formula, system, method, remark, result
OH-terminated amorphous SiO2 (4.1 OH nm⁻²), "bis(N,N'-diisopropylacetamidinato)cobalt adsorbed on a full inhibitor layer of (dimethylamino)trimethylsilane (bound by SiMe3(NMe2) + H* → SiC3H9* + C2H7N; 2.8 per nm²), 1.45 nm² of surface per supercell", rev-vdW-DF2//r2SCAN+rVV10, not checked against measurements; one patch of a glass that a learned potential made; the slab has a lower form, "molecular E_ads, negative for exothermic adsorption -0.72 eV"
bare Mo(110) slab, "inhibitor layer of 1-hexene (bound by BuCHCH2 → BuCHCH2*), 1.54 nm² of surface per supercell", RPBE//r2SCAN+rVV10, r2SCAN+rVV10 missed its lab check on layers' densities and losses; another form of the layer is likelier, "coverage at saturation, defined by site exhaustion or by further molecules gaining over 0.7 eV less than the first 3.3 molecules per nm²"
amorphous HfO2 with 6.7 OH per nm², "HfCl4 adsorbed on a full inhibitor layer of FC6H4NH2 (bound by FC6H4NH2 + OH* → C6H5NF* + H2O; 3.3 per nm²), less one molecule per cell,, 1.19 nm² cell", transition-state theory on rev-vdW-DF2//r2SCAN+rVV10, not checked against measurements; one patch of a glass that a learned potential made; with estimated vibrations, Arrhenius desorption activation energy of the intact molecule at 250 °C 2.29 eV; log10 of the molecular desorption rate constant in s⁻¹ at 150 °C -9.1; log10 of the molecular desorption rate constant in s⁻¹ at 250 °C -3.9; log10 of the molecular desorption rate constant in s⁻¹ at 350 °C -0.3
OH-terminated amorphous Al2O3 (7.2 OH nm⁻²), "reaction C8H11O3Si* + H2 → C8H12O3Si + H* at a full inhibitor layer of trimethoxy(phenyl)silane (bound by SiPh(OMe)3 + H* → SiC8H11O2* + CH4O; 1.8 per nm²), at a gas pressure of 10 Pa, in a 1.11 nm² simulation cell", transition-state theory on rev-vdW-DF2//r2SCAN+rVV10, r2SCAN+rVV10 missed its lab check on layers' densities and losses; one patch of a glass that a learned potential made; other bonds change too; the slab has a lower form; with estimated vibrations, k_B T² d ln k_des/dT for the gaseous product at 250 °C 1.48 eV; log10 of the desorption rate constant of the gaseous product in s⁻¹ at 250 °C 7.0
pristine TiN(100), "reaction [C5H4N]* + MoO2Cl2 → Cl* + [C5H4N]MoO2Cl* at a full inhibitor layer of pyridine (bound by pyridine → C5H4N* + ½ H2; 4.5 per nm²), at a gas pressure of 10 Pa, in a 1.78 nm² simulation cell", transition-state theory on optB88-vdW//r2SCAN+rVV10, "not checked against measurements; from a constrained structure, not a true saddle; the adsorbed precursor is ionized, so this holds only at about one per cell; the top may be a constrained point on the way into the layer; with estimated vibrations", "log k (base 10, k in s⁻¹) for the surface reaction from the adsorbed state at 400 °C -5.5"
bare Co(0001) slab, "reaction Ru(tmm)(CO)3 → C7H5O3Ru* + H* (by C-H scission; Ru(tmm)(CO)3 = tricarbonyl(trimethylenemethane)ruthenium) at a full inhibitor layer of trimethoxy(propyl)silane (bound by Si(nPr)(OMe)3 → SiC6H15O3* + ½ H2; 1.4 per nm²), 1.47 nm² of surface per supercell", r2SCAN+rVV10, "not checked against measurements; the inhibitors move aside, over an unknown barrier; the top may be a constrained point on the way into the layer", "transition-state energy relative to the separated reactants 0.00 eV; E_TS(inhibited) − E_TS(uninhibited), each at its best site 2.38 eV"
bare W(110) slab, "reaction MoF6 → MoF5* + F* at a full inhibitor layer of aniline (bound by aniline → C6H6N* + ½ H2; 2.7 per nm²), less one molecule per cell,, 1.48 nm² of surface per supercell", r2SCAN+rVV10, not checked against measurements; an unconfirmed saddle, "transition-state energy relative to the separated reactants -4.77 eV; energy barrier with respect to the adsorbed state 0.08 eV; E_TS(inhibited) − E_TS(uninhibited), each at its best site -1.53 eV"
bare Cu(111) slab, "reaction NiCp2 → C10H9Ni* + H* (by C-H scission; NiCp2 = bis(cyclopentadienyl)nickel) at a full inhibitor layer of aniline (bound by aniline → C6H6N* + ½ H2; 5.4 per nm²), less one molecule per cell,, 1.48 nm² of surface per supercell", r2SCAN+rVV10, not checked against measurements, "transition-state energy relative to the separated reactants 2.21 eV; energy barrier with respect to the adsorbed state 2.76 eV; E_TS(inhibited) − E_TS(uninhibited), each at its best site 2.19 eV; reaction energy to the adsorbed products, relative to the separated reactants 1.66 eV"
amorphous MoO3 with 4.1 × 10¹⁴ OH/cm² (model of Mo native oxide), "reaction O-H* + Ru(EtCp)2 → O-Ru(EtCp)* + EtCpH (Ru(EtCp)2 = bis(ethylcyclopentadienyl)ruthenium) at a full inhibitor layer of butanethiol (bound by BuSH + OH* → C4H9S* + H2O; 4.1 per nm²), less one molecule per cell,, at a gas pressure of 10 Pa, in a 1.46 nm² simulation cell", transition-state theory on optB88-vdW//r2SCAN+rVV10, "not checked against measurements; a spectator ligand has slipped on or left its metal; from a constrained structure, not a true saddle; one patch of a glass that a learned potential made; with estimated vibrations", "Arrhenius activation energy at 250 °C, relative to the adsorbed state 2.00 eV; log k (base 10, k in s⁻¹) for the surface reaction from the adsorbed state at 250 °C -6.0; log10 of the reactive uptake coefficient at 250 °C -12.1"
bare Ru(0001) slab, "reaction Hf(NMe2)4 → C8H23HfN4* + H* (by C-H scission; Hf(NMe2)4 = tetrakis(dimethylamido)hafnium) at a full inhibitor layer of diethyl disulfide (bound by Et2S2 → 2 C2H5S*; 2.5 per nm²), less one molecule per cell,, 1.57 nm² of surface per supercell", rev-vdW-DF2//r2SCAN+rVV10, not checked against measurements; no path to this product was searched, "reaction energy to the adsorbed products, relative to the separated reactants -1.24 eV"
hydrogen-terminated silicon (110) surface with one H atom on each topmost Si, "Ge2H6 adsorbed, at a gas pressure of 10 Pa, in a 1.25 nm² simulation cell", transition-state theory on HSE06-D3(BJ)//r2SCAN+rVV10, not checked against measurements, "log10 of the equilibrium fractional coverage by the intact molecule at 250 °C, ignoring reactions -8.5"
"a-Si2N2O with NH2, OH and NH surface densities of 1.7, 3.4 and 3.4 nm⁻²", "reaction N-H* + Ru(PhEt)(Et-chd) → N-Ru(Et-chd)(PhEt·H)* (Ru(PhEt)(Et-chd) = (1-ethyl-1,4-cyclohexadiene)(ethylbenzene)ruthenium), at a gas pressure of 10 Pa, in a 1.18 nm² simulation cell", transition-state theory on r2SCAN+rVV10, "this method missed its lab check on sticking probabilities; a lower path may exist; crowded by its periodic images; its edge-sharing tetrahedra may be unusually reactive; one patch of a glass that a learned potential made; the product can fall back, so it assumes a further step that takes 1 s; the slab has a lower form; with estimated vibrations", "log10 of the net turnover frequency in s⁻¹ at 150 °C, neglecting competing reactions -21.0; log10 of the net turnover frequency in s⁻¹ at 250 °C, neglecting competing reactions -20.1; log10 of the net turnover frequency in s⁻¹ at 350 °C, neglecting competing reactions -19.5; log10 of the net turnover frequency in s⁻¹ at 450 °C, neglecting competing reactions -19.0"